According to r²SCAN, Mg4RhPd (F-43m) has an electrical resistivity due to phonon scattering at 300 K in the direction of highest conductivity (r²SCAN plus any spin-orbit coupling correction) of 15.83 μΩ cm.
At the r²SCAN level, the (221) surface of dysprosium tungsten oxide (Dy2WO6) (C2/c) shows an E_surf of 0.9 J/m2.
According to r²SCAN+rVV10, platinum tin sulfide (PtSnS4) (R-3m) has a bulk modulus B_0 of 44 GPa.
According to GGA-PBEsol, the (100) surface of Ta4O (C2/m) has an E_vac − E_F of 4.1 eV.
According to r²SCAN, tantalum rhenium carbide (Ta4ReC4) (I4/m) has an electron-phonon resistivity at 300 K of 45 μΩ cm.
According to r²SCAN, lutetium silver magnesium sulfide (LuAgMg2S4) (Cmmm) has an average volume per atom of 19 Å3/atom.
According to r²SCAN+rVV10, magnesium palladium oxide (Mg2Pd3O8) (C2/m) has a formation energy from the elements of -1.3 eV atom⁻¹.
According to Boltzmann equation in r²SCAN, Au2Zn2CuAgSi2Te8 (P-4) (temperature: 300) has an isotropic average of the lattice thermal conductivity tensor at 300 K (Boltzmann transport, r2SCAN meta-GGA) of 0.58 W/mK, an average phonon broadening relative to mode frequency at 300 K from the BTE with the r2SCAN functional of 6.30 % and a proportion of κ_L due to wave-like phonon tunnelling at 300 K (Boltzmann equation, r2SCAN) of 22.80 %.
According to SCAN, V2Nb3Al10Li5N20 (P2_1) has a density of 3.64 g cm⁻³.
At the r²SCAN+rVV10 level, cesium cadmium telluride (Cs6Cd6Te11) (Pmc2_1) shows a density of 5.18 g cm⁻³, an energy relative to competing phases of 18 meV atom⁻¹ and a cohesive energy per atom of 2.61 eV atom⁻¹.
According to r²SCAN, the (210) surface of thallium hexachlorostannate (Tl2SnCl6) (Fm-3m) has an E_surf of 0.1 J/m2.
According to r²SCAN+rVV10, Na4CoGa3O8 (R-3m) has an average volume per atom of 10 Å3/atom.